First-principles data

With r²SCAN, from the optical spectrum, we obtain for Ca1 S3 Y2 in C2/m, No. 12 a plasma energy of the free electrons of 4.63 eV.
With r²SCAN, from the optical spectrum, we obtain for TbAl2C2 in P-3m1 a plasma energy of the free electrons of 4.95 eV.
With r²SCAN, from the optical spectrum, we obtain for Cu1 Ga12 Y4 in Im-3m, No. 229 a plasma energy of the free electrons of 4.29 eV.
With r²SCAN, from the optical spectrum, we obtain for MnPtAl in P63/mmc a plasma energy of the free electrons of 6.47 eV.